DFT results

At the r2SCAN+rVV10 level, tetragonal ordered BaIrSn0.5Si0.5 (space group P4mm, No. 99) shows a nearest neighbours (Ir–Si) of 2.38 Å, a nearest neighbours (Ir–Sn) of 2.64 Å, a nearest neighbours (Ba–Sn) of 3.39 Å and a nearest neighbours (Ba–Si) of 3.42 Å.

According to r2SCAN+rVV10, Ba6P3Cl2 (space group C2/m) has a nearest neighbours (Ba–P) of 3.15 Å and a nearest neighbours (Ba–Cl) of 3.36 Å.

According to r2SCAN, triclinic La6 O12 Sn1 (space group P-1, No. 2) has a nearest neighbours (Sn–O) of 2.09 Å, a nearest neighbours (La–O) of 2.33 Å and a nearest neighbours (O–O) of 2.42 Å.

At the r2SCAN+U level, triclinic As2 Fe3 O16 (space group P-1, No. 2) shows a nearest neighbours (O–O) of 1.24 Å, a nearest neighbours (As–O) of 1.67 Å and a nearest neighbours (Fe–O) of 1.90 Å.

According to r2SCAN+rVV10, monoclinic Br3 Cs6 I2 (space group C2/m, No. 12) has a nearest neighbours (Cs–Br) of 3.62 Å and a nearest neighbours (Cs–I) of 3.81 Å.

According to r2SCAN, triclinic Ag2 Rh1 Se6 V2 (space group P-1, No. 2) has a nearest neighbours (V–Se) of 2.38 Å, a nearest neighbours (Ag–Se) of 2.48 Å and a nearest neighbours (Rh–Se) of 2.48 Å.

At the r2SCAN+rVV10 level, monoclinic Ba6 I3 Ir1 Te2 (space group C2/m, No. 12) shows a nearest neighbours (Ba–Ir) of 3.02 Å, a nearest neighbours (Ba–Te) of 3.46 Å and a nearest neighbours (Ba–I) of 3.56 Å.

According to r2SCAN, orthorhombic La6 N4 Te1 (space group Cmcm, No. 63) has a nearest neighbours (La–N) of 2.46 Å and a nearest neighbours (La–Te) of 3.21 Å.

According to r2SCAN, NiAs2O (space group C2/m) has a nearest neighbours (Ni–O) of 1.86 Å, a nearest neighbours (Ni–As) of 2.37 Å and a nearest neighbours (As–As) of 2.45 Å.

At the r2SCAN level, triclinic Li2 Nb1 O3 (space group P-1, No. 2) shows a nearest neighbours (Nb–O) of 1.93 Å and a nearest neighbours (Li–O) of 1.99 Å.

At the r2SCAN level, MgHfIrIn (space group P4mm) shows a nearest neighbours (Hf–Ir) of 2.74 Å, a nearest neighbours (Mg–Ir) of 2.76 Å and a nearest neighbours (Mg–In) of 3.10 Å.

At the r2SCAN level, CaLaB (space group Cmcm) shows a nearest neighbours (B–B) of 1.72 Å, a nearest neighbours (La–B) of 2.77 Å and a nearest neighbours (Ca–Ca) of 3.30 Å.

At the r2SCAN+U level, tetragonal Co1 Fe1 Mg1 O4 (space group P4122, No. 91) shows a nearest neighbours (Co–O) of 1.93 Å, a nearest neighbours (Mg–O) of 1.96 Å and a nearest neighbours (Fe–O) of 2.02 Å.

According to r2SCAN+rVV10, triclinic C13H5Cl4N2S (space group P-1, No. 2) has a nearest neighbours (C–H) of 1.08 Å, a nearest neighbours (C–N) of 1.33 Å, a nearest neighbours (C–C) of 1.39 Å, a nearest neighbours (N–S) of 1.61 Å and a nearest neighbours (C–Cl) of 1.71 Å.

According to r2SCAN+rVV10, monoclinic Cl11 La6 Os1 (space group C2/m, No. 12) has a nearest neighbours (La–Os) of 2.59 Å and a nearest neighbours (La–Cl) of 2.88 Å.

According to r2SCAN+rVV10, Na2MgPaSe4 (space group P2/m) has a nearest neighbours (Mg–Se) of 2.80 Å, a nearest neighbours (Pa–Se) of 2.83 Å and a nearest neighbours (Na–Se) of 2.97 Å.

At the r2SCAN+rVV10 level, rhombohedral Ni1 Si1 Sr2 (space group R3m, No. 160) shows a nearest neighbours (Ni–Si) of 2.38 Å, a nearest neighbours (Sr–Ni) of 3.15 Å and a nearest neighbours (Sr–Si) of 3.15 Å.

According to r2SCAN, Ba5Si2Sb (space group I4/mcm) has a nearest neighbours (Si–Si) of 2.53 Å, a nearest neighbours (Ba–Si) of 3.39 Å and a nearest neighbours (Ba–Sb) of 3.70 Å.

According to r2SCAN+U, monoclinic F7 Li1 Mn2 (space group C2/c, No. 15) has a nearest neighbours (Mn–F) of 1.83 Å and a nearest neighbours (Li–F) of 2.03 Å.

According to r2SCAN, La6Al2C (space group Fm-3m) has a nearest neighbours (La–C) of 2.51 Å and a nearest neighbours (La–Al) of 3.61 Å.

At the r2SCAN level, Ag2HgHF6 (space group Pc) shows a nearest neighbours (H–F) of 1.02 Å, a nearest neighbours (Hg–F) of 2.07 Å and a nearest neighbours (Ag–F) of 2.12 Å.

According to r2SCAN, tetragonal Bi1 Sn2 Sr5 (space group I4/mcm, No. 140) has a nearest neighbours (Sn–Sn) of 3.00 Å, a nearest neighbours (Sr–Sn) of 3.44 Å and a nearest neighbours (Sr–Bi) of 3.65 Å.

At the r2SCAN+rVV10 level, Ca5P3 (space group I4/mcm) shows a nearest neighbours (Ca–P) of 2.76 Å.

At the r2SCAN+rVV10 level, monoclinic Ba6 I3 Ir1 Se2 (space group C2/m, No. 12) shows a nearest neighbours (Ba–Ir) of 3.02 Å, a nearest neighbours (Ba–Se) of 3.27 Å and a nearest neighbours (Ba–I) of 3.60 Å.